{"compound": "monoclinic AlNbO4", "space_group": "C2/m", "system": "Cd substituting for Nb, 16.7% Cd", "method": "HSE06", "calculated largest energy gap near the Fermi level [eV]": 1.811, "calculated E_gap (HOMO-LUMO) [eV]": 0.609, "M_tot per cell [μB]": 1, "highest spin magnetic moment among all atomic sites [μB]": 0.866}
{"compound": "Pt3Al", "space_group": "I4/mcm", "system": "Nb substituting for Al, 12.5% Nb", "method": "PBEsol+SOC", "remark": "doubtful", "DOS near EF (about ±0.4 eV) [states/eV per atom]": 0.517}
{"compound": "Hf2S3Te", "system": "neutral sulfur vacancy (VS) (site 1 of 3) in a sheet, 36-atom cell, from the pure elements", "method": "optB88-vdW", "remark": "doubtful: it includes the strain energy of another functional's geometry", "energy of formation [eV]": 4.23}
{"compound": "potassium thiotellurite", "space_group": "No. 14", "system": "tellurium-site selenium (SeTe), 1 in 4", "method": "HSE06", "remark": "doubtful: it includes the strain energy of another functional's geometry", "substitution energy [eV]": 0.59}
{"compound": "AlZnNi4", "space_group": "No. 12", "system": "(100) facet, 3.8 Å film", "method": "GAM", "remark": "doubtful: it includes the strain energy of another functional's geometry", "surface energy per unit area [J/m2]": 2.30}
{"compound": "rhombohedral TaBiBa2O6", "system": "tantalum-site sodium (NaTa), 1 in 4", "method": "r2SCAN+rVV10", "substitution energy [eV]": 8.91}
{"compound": "Pt4CoFe5", "space_group": "No. 47", "system": "(110) facet, 6.5 Å film", "method": "HSE06", "remark": "doubtful: the run may have ended in a false, metastable or unconverged electronic or spin state", "magnetic moment [μ_B/atom]": 2.03}
{"compound": "Pt2TiScCa", "space_group": "No. 119", "system": "(100) facet, 8.7 Å film", "method": "PBEsol", "workfunction [eV]": 3.48}
{"compound": "PtCoY2C", "space_group": "No. 123", "system": "cobalt-site zinc (ZnCo), 1 in 6", "method": "PBEsol", "DOS near EF (about ±0.4 eV) [states/eV per atom]": 0.500}
{"compound": "Sn2SSe3", "space_group": "No. 166", "system": "atomically thin sheet, 1 layer", "method": "HSE06+D3", "ionization potential [eV]": 6.68}
{"compound": "Ni6W7", "space_group": "No. 166", "system": "(10-11) facet, 12.2 Å film", "method": "vdW-DF3-opt1", "remark": "doubtful: it includes the strain energy of another functional's geometry", "surface energy per unit area [J/m2]": 3.31}
{"compound": "beta-yttrium disilicate", "space_group": "No. 12", "system": "yttrium-site sodium (NaY), 1 in 6", "method": "r2SCAN", "substitution energy [eV]": 10.15}
{"compound": "dicalcium aluminate", "space_group": "No. 46", "system": "calcium-site antimony (SbCa), 1 in 8", "method": "r2SCAN+D3(BJ)", "substitution energy [eV]": 7.25}
{"compound": "Ba2As3P3", "space_group": "No. 8", "method": "PBEsol", "polycrystalline transverse sound velocity [km s⁻¹]": 2.187, "Debye temperature ΘD from the average sound velocity [K]": 246.2}
{"compound": "MoWTa2S8", "space_group": "No. 187", "method": "r2SCAN+D3(BJ)", "DOS near EF (about ±0.4 eV) [states/eV per atom]": 0.330}
{"compound": "IGZO", "space_group": "No. 160", "system": "indium-site tantalum (TaIn), 1 in 4", "method": "HSE06", "calculated largest energy gap near the Fermi level [eV]": 2.635, "calculated E_gap (HOMO-LUMO) [eV]": 0.000, "experiment": "undoped InGaZnO4 (R-3m): band gap 3.5 eV (single crystal)"}
{"compound": "Cr2Ti2HfN5", "space_group": "No. 160", "system": "titanium-site tin (SnTi) (site 1 of 2), 1 in 8", "method": "PBEsol", "cell length a [angstrom]": 3.042, "c-axis length [angstrom]": 35.85, "average distance from the dopant site to its 6 nearest neighbors [angstrom]": 2.161, "ΔV_atom/V_atom [%]": 1.594}
{"compound": "Al3Cu2", "space_group": "No. 164", "system": "aluminum-site zinc (ZnAl) (6-fold site), 1 in 18", "method": "HSE12s", "DOS near EF (about ±0.4 eV) [states/eV per atom]": 0.231}
{"compound": "TaTi2Si6", "space_group": "No. 21", "system": "tantalum-site niobium (NbTa), 1 in 4", "method": "HSE06", "substitution energy [eV]": -0.20}
{"compound": "Zr2Hf2S7Se", "space_group": "No. 156", "system": "sulfur-site phosphorus (PS) (site 1 of 7), 1 in 28", "method": "PET-OMat-S+D3(BJ) (machine-learned potential)", "substitution energy [eV]": 2.59}
{"compound": "ScYSb2", "space_group": "No. 164", "method": "optB86b-vdW", "remark": "doubtful", "DOS near EF (about ±0.4 eV) [states/eV per atom]": 0.240}
{"compound": "Mo5Ta", "space_group": "No. 164", "method": "PET-MAD-S 1.6 (machine-learned potential)", "elastic constant C44 [GPa]": 96.38, "VRH Poisson's ratio": 0.276, "isotropic aggregate VP [km s⁻¹]": 5.127, "polycrystalline transverse sound velocity [km s⁻¹]": 2.850, "Debye temperature ΘD from the average sound velocity [K]": 374.6}
{"compound": "GaIn6NAs6", "space_group": "No. 8", "system": "neutral indium-on-arsenic antisite defect (InAs) (site 3 of 6), 42-atom cell", "method": "r2SCAN", "mean radial displacement of the defect's first coordination shell (positive outward) [angstrom]": 0.131, "maximum host-atom displacement Δr_max [angstrom]": 0.268}
{"compound": "GaIn2BP4", "space_group": "No. 6", "system": "phosphorus-site germanium (GeP) (site 4 of 4), 1 in 16", "method": "PET-OMat-S+D3(BJ) (machine-learned potential)", "substitution energy [eV]": 0.20}
{"compound": "Ir2USi2", "space_group": "No. 129", "method": "r2SCAN", "remark": "not the ground state", "magnetic moment [μ_B/atom]": 0.46}
{"compound": "Ga3AlCu4Zr4", "space_group": "No. 215", "method": "r2SCAN", "bulk elastic modulus [GPa]": 121}
{"compound": "HfGaAlMgO6", "space_group": "No. 146", "method": "MACE-MPA-0 (machine-learned potential)", "ΔHf [eV atom⁻¹]": -2.91}
{"compound": "V2TaNb2C5", "space_group": "C2/m", "method": "r2SCAN", "V/N [Å^3/atom]": 10.4}
{"compound": "Cu5Pt6W", "space_group": "No. 65", "method": "r2SCAN", "V/N [Å^3/atom]": 13.9}
{"compound": "Sn3Pb4S4Se3", "space_group": "No. 8", "system": "neutral selenium vacancy (VSe) (site 2 of 3), 42-atom cell, from the pure elements", "method": "rev-vdW-DF2", "remark": "doubtful: it includes the strain energy of another functional's geometry", "energy of formation [eV]": 2.57}
{"compound": "CuIrBa", "space_group": "No. 12", "system": "(100) facet, 10.6 Å film", "method": "HSE06", "calculated Eg [eV]": 0.00}
{"compound": "TiPdPb", "space_group": "F-43m", "system": "neutral Pb vacancy, 24-atom cell", "method": "mTASK", "calculated E_gap (HOMO-LUMO) [eV]": 0.000}